First-principles data

According to rev-vdW-DF2, cyclo[C(CH2)CHCHCHCH]* + * → cyclo[C(CH)CHCHCHCH]* + H* over Ir(211) has a stretched C-H bond length in the TS geometry (bond breaking) of 1.53 Å, a rigid-slab imaginary frequency at the first-order saddle point, given as a positive number of 891 1/cm, a net atomic Bader charges summed over the adsorbate in the transition state of -0.29 e and an E_ZPE(TS) − E_ZPE(IS) of -0.17 eV.

According to rev-vdW-DF2, the elementary step CH2C* + * → CHC* + H* on Mo(111) has a stretched C-H bond length in the TS geometry (bond breaking) of 1.48 Å, a rigid-slab imaginary frequency at the first-order saddle point, given as a positive number of 818 1/cm, a net atomic Bader charges summed over the adsorbate in the transition state of -1.54 e and an E_ZPE(TS) − E_ZPE(IS) of -0.17 eV.

At the rev-vdW-DF2 level, the elementary step CH3C* + * → CH2C* + H* on Ru(0001) shows a stretched C-H bond length in the TS geometry (bond breaking) of 1.61 Å, a rigid-slab imaginary frequency at the first-order saddle point, given as a positive number of 849 1/cm, a net atomic Bader charges summed over the adsorbate in the transition state of -0.50 e and an E_ZPE(TS) − E_ZPE(IS) of -0.12 eV.

At the rev-vdW-DF2 level, surface decomposition of CH3O* to HCHO* + H* on the Si termination of Mo3Si(110) shows a stretched C-H bond length in the TS geometry (bond breaking) of 1.83 Å, a rigid-slab imaginary frequency at the first-order saddle point, given as a positive number of 591 1/cm, a net atomic Bader charges summed over the adsorbate in the transition state of -1.24 e and an E_ZPE(TS) − E_ZPE(IS) of -0.19 eV.

According to rev-vdW-DF2, Ta(CH3)3Cl2(ads) → Ta(CH2)(CH3)2Cl2(ads) + H(ads) on ε-TaN(10-11) (N termination) (remark: it probably has a faster way to split) has a stretched C-H bond length in the TS geometry (bond breaking) of 1.59 Å, a rigid-slab imaginary frequency at the first-order saddle point, given as a positive number of 1107 1/cm, a net atomic Bader charges summed over the adsorbate in the transition state of -1.00 e and an E_ZPE(TS) − E_ZPE(IS) of -0.13 eV.

According to rev-vdW-DF2, CH2CHC* → CHCHC* + H* on the Si-terminated (10-11) surface of hexagonal MoSi2 has a stretched C-H bond length in the TS geometry (bond breaking) of 1.47 Å, a rigid-slab imaginary frequency at the first-order saddle point, given as a positive number of 875 1/cm, a net atomic Bader charges summed over the adsorbate in the transition state of -2.33 e and an E_ZPE(TS) − E_ZPE(IS) of -0.15 eV.

According to rev-vdW-DF2, the elementary step CH2CH(CH)O* + * → CH2CH(C)O* + H* on Rh(211) has a stretched C-H bond length in the TS geometry (bond breaking) of 1.59 Å, a rigid-slab imaginary frequency at the first-order saddle point, given as a positive number of 769 1/cm, a net atomic Bader charges summed over the adsorbate in the transition state of -0.79 e and an E_ZPE(TS) − E_ZPE(IS) of -0.16 eV.

At the rev-vdW-DF2 level, the surface dissociation step CHCHCHC* + * → CCHCHC* + H* on Al/Ir-terminated IrAl(110) shows a stretched C-H bond length in the TS geometry (bond breaking) of 1.49 Å, a rigid-slab imaginary frequency at the first-order saddle point, given as a positive number of 727 1/cm, a net atomic Bader charges summed over the adsorbate in the transition state of -1.31 e and an E_ZPE(TS) − E_ZPE(IS) of -0.14 eV.

According to rev-vdW-DF2, surface decomposition of CH3C(CH3)NCHC* to CH3C(CH2)NCHC* + H* on the Si termination of NiSi2(111) has a stretched C-H bond length in the TS geometry (bond breaking) of 1.61 Å, a rigid-slab imaginary frequency at the first-order saddle point, given as a positive number of 878 1/cm, a net atomic Bader charges summed over the adsorbate in the transition state of -1.77 e and an E_ZPE(TS) − E_ZPE(IS) of -0.15 eV.

At the rev-vdW-DF2 level, the surface dissociation step CH3CHNHCH3* + * → CH3CNHCH3* + H* on Ni/Si-terminated NiSi(111) (remark: the barrier may be too low, as DFT didn't follow the whole path) shows a stretched C-H bond length in the TS geometry (bond breaking) of 1.74 Å, a rigid-slab imaginary frequency at the first-order saddle point, given as a positive number of 372 1/cm, a net atomic Bader charges summed over the adsorbate in the transition state of -0.68 e and an E_ZPE(TS) − E_ZPE(IS) of -0.20 eV.

At the rev-vdW-DF2 level, the reaction Co(Me-amd)* + O* → Co(CH3NC(CH3)NCH2)* + OH* on Co(0001) (Me-amd: N,N'-dimethylacetamidinate) shows a stretched C-H bond length in the TS geometry (bond breaking) of 1.48 Å, a TS H···O distance (bond formation) of 1.15 Å, a rigid-slab imaginary frequency at the first-order saddle point, given as a positive number of 1202 1/cm, a net atomic Bader charges summed over the adsorbate in the transition state of -1.16 e and an E_ZPE(TS) − E_ZPE(IS) of -0.21 eV.

At the rev-vdW-DF2 level, CH3CHCH2* → CH3CHCH* + H* on C49 TiSi2(021) (Si-terminated, a < c < b setting) (remark: the barrier may be too low, as DFT didn't follow the whole path) shows a stretched C-H bond length in the TS geometry (bond breaking) of 1.79 Å, a rigid-slab imaginary frequency at the first-order saddle point, given as a positive number of 59 1/cm, a net atomic Bader charges summed over the adsorbate in the transition state of -1.90 e and an E_ZPE(TS) − E_ZPE(IS) of -0.18 eV.

At the rev-vdW-DF2 level, cyclo[CH2CH2CH2CH2CH2CH2]* + * → cyclo[CH2CH2CH2CH2CH2CH]* + H* over Cu(111) shows a stretched C-H bond length in the TS geometry (bond breaking) of 1.94 Å, a rigid-slab imaginary frequency at the first-order saddle point, given as a positive number of 568 1/cm, a net atomic Bader charges summed over the adsorbate in the transition state of -0.17 e and an E_ZPE(TS) − E_ZPE(IS) of -0.18 eV.

At the rev-vdW-DF2 level, CH3CH2CH2C* → CH3CH2CHC* + H* on Ru/Si-terminated RuSi(110) with the CsCl structure shows a stretched C-H bond length in the TS geometry (bond breaking) of 1.83 Å, a rigid-slab imaginary frequency at the first-order saddle point, given as a positive number of 440 1/cm, a net atomic Bader charges summed over the adsorbate in the transition state of -1.00 e and an E_ZPE(TS) − E_ZPE(IS) of -0.14 eV.

At the rev-vdW-DF2 level, *CH2C(CH)CH2 → *CH2C(C)CH2 + *H on theta-CuAl2(001) (Al-terminated) shows a stretched C-H bond length in the TS geometry (bond breaking) of 1.86 Å, a rigid-slab imaginary frequency at the first-order saddle point, given as a positive number of 953 1/cm, a net atomic Bader charges summed over the adsorbate in the transition state of -2.90 e and an E_ZPE(TS) − E_ZPE(IS) of -0.17 eV.

According to rev-vdW-DF2, N(CH3)2(ads) → CH3NCH2(ads) + H(ads) on Ni-terminated δ-Ni2Si(100) (axes b < a < c) has a stretched C-H bond length in the TS geometry (bond breaking) of 1.65 Å, a rigid-slab imaginary frequency at the first-order saddle point, given as a positive number of 490 1/cm, a net atomic Bader charges summed over the adsorbate in the transition state of -0.20 e and an E_ZPE(TS) − E_ZPE(IS) of -0.18 eV.

At the rev-vdW-DF2 level, the splitting of adsorbed CH into C and H adatoms on Co/Si-terminated CoSi(100) shows a stretched C-H bond length in the TS geometry (bond breaking) of 1.77 Å, a rigid-slab imaginary frequency at the first-order saddle point, given as a positive number of 1017 1/cm, a net atomic Bader charges summed over the adsorbate in the transition state of -1.83 e and an E_ZPE(TS) − E_ZPE(IS) of -0.19 eV.